Simulation summary

r2SCAN+D3(BJ) gives CsAgOsO4 [I-4, No. 82] (remark: without LO-TO splitting) a top zone-centre optical mode of 870 1/cm.